Simulation summary

compound	system	functional	remark	shift of the onset of the O K-edge absorption (relative to the same atom without the defect) [eV]	shift of the centroid of the O K-edge absorption (relative to the same atom without the defect) [eV]
low-density amorphous structure of InGaZnO4 at 4.75 grams per cubic centimetre	O atom (neighbours Zn at 1.86 Å (which has 3 O), Ga at 1.93 Å (4 O), Ga at 1.98 Å (5 O); 3.73 Å from the defect) at an O vacancy (charge +2; the missing O was bonded to 2 In and 1 Zn; nearest metals In at 2.5 Å, Zn at 2.6 Å, In at 2.7 Å, Ga at 3.3 Å and Ga at 3.6 Å)	LAK with a full core hole on r2SCAN geometries	such values missed their lab check; a learned potential made the glass; the structure isn't a minimum in HSE06; includes a lasting rearrangement of the glass	0.86	0.04